First-principles data

tetragonal SrTiO₃(001) with a TiO₂ top layer, originally bare, after O-to-Br substitution of 5.0 O per nm² at 2 Br per replaced O, removal of one surface atom as TiBr4(g), lateral cell area of 1.21 nm² | rev-vdW-DF2//r²SCAN+rVV10 (remark: not checked against measurements; a rebuilt layer, which a real surface needn't reach; an upper bound) | minimum removal energy over the sites sampled, any ligands coming from the surface 2.25 eV